Computed values

- AlKTe2 (No. 140), absolute temperature 300 K: r2SCAN+rVV10 Λ_median of heat-carrying phonons 14 nm, median group velocity of heat-carrying phonons 1.7 km s⁻¹, τ_median of heat-conducting phonons 8.7 ps